First-principles data

HfO2 [P21/c], baddeleyite structure, axes a < b < c, β = 100°, in compression along [001], other stresses relaxed by PBEsol -> true compressive stress (at 12% compressive strain) 18.3 GPa, true compressive stress (at 13% compressive strain) 18.9 GPa
amorphous InGaZnO4 of low density (4.75 g/cm³), O atom (neighbours Zn at 1.88 Å (which has 3 O), Zn at 1.92 Å (4 O), In at 2.08 Å (6 O); 2.48 Å from the defect) with the most spin in its sphere at interstitial H (charge 0; as H on metal; nearest metals Zn at 1.6 Å, In at 2.1 Å, Zn at 3.2 Å, In at 3.5 Å and Ga at 3.6 Å) by HSE06 on r2SCAN geometries (remark: a learned potential made the glass; the structure isn't a minimum in HSE06; this form is never the stable one in HSE06) -> net s spin on the atom (in its PAW sphere) 0.006 electrons, net p spin on the atom (in its PAW sphere) 0.188 electrons